[GGA-PBEsol] Ga₂Ti₂Y(100) (space group I4/mmm), 6.0 Å thick film: work function = 3.77 eV
[N12] CuNi₃Y₂(101̄0) (space group P6₃/mmc), 13.2 Å thick film: work function = 2.73 eV
[HSE] TaHfC₂(100) (space group P4/nmm), 4.8 Å thick film: work function = 3.79 eV
[GGA-PBEsol] Y3Ir2NiAl3 (space group P-62m), (10-10) surface, 12.0 Å film: work function = 3.14 eV
[r²SCAN] Ti₆CSb₂(111) (space group Fm3̄m), 19.1 Å thick film: work function = 4.02 eV
[r²SCAN+D3(BJ)] GaP(0001) (space group R3̄m), 12.7 Å thick film: work function = 4.61 eV [measured: GaP (F-43m): work function 4.7 eV]
[GGA-PBEsol] V₂O₃(100) (space group C2/m), 19.9 Å thick film: work function = 5.05 eV [measured: V2O3 (R-3c): work function 4.9 eV (photoemission spectroscopy)]
[TM] TiW2NbO8 (space group Imm2), (010) surface, 6.9 Å film: work function = 5.18 eV
[AM05] Mn₃B₂(101) (space group P4/mbm), 6.4 Å thick film: work function = 3.99 eV
[BEEF-vdW] CoUGe(010) (space group Pnma), 6.5 Å thick film (remark: doubtful): work function = 3.90 eV
[HISS] Ni₃Rh₂, (0001) film, around 10 Å thick, {111} surface in the parent cubic setting: work function = 4.29 eV
[r²SCAN] SnNi₂Y₂(100) (space group P4/mbm), 10.9 Å thick film: work function = 2.91 eV
[WC] CuAu I(101), 11.1 Å thick film: work function = 5.14 eV
[mTASK] ScAuAg (space group P4/nmm), (100) surface, 7.0 Å film: work function = 2.93 eV
[HISS] Nb₂Ti₂CN₃(110) (space group P4/mmm), 4.3 Å thick film (remark: doubtful): work function = 2.72 eV
[rev-vdW-DF2] CuPd₂Ta(100) (space group I4/mmm), 3.8 Å thick film: work function = 5.12 eV
[r²SCAN+SOC] GaIn₂Ba(010) (space group Amm2), 12.6 Å thick film: work function = 3.40 eV
[GGA-PBEsol] Hf3IrAu2Al3 (space group P-62m), (10-10) surface, 11.6 Å film: work function = 3.78 eV
[TM] CoNbSi(001) (space group P4/nmm), 18.5 Å thick film: work function = 3.37 eV
[r²SCAN+rVV10] Ti2CoGa3 (space group P63/mmc), (10-10) surface, 4.3 Å film: work function = 4.09 eV
[mBEEF] In₅Nb₂, (100) film, film thickness ~10 Å: work function = 4.22 eV
[r²SCAN] InAu2Sb (space group P-6m2), (11-20) surface, 8.6 Å film: work function = 4.54 eV
[GGA-PBEsol] PdBaSi₃(100) (space group I4mm), 4.4 Å thick film: work function = 3.56 eV
[HSE] Cu₃NiPt₂(100) (space group C2/m), 3.9 Å thick film: work function = 4.87 eV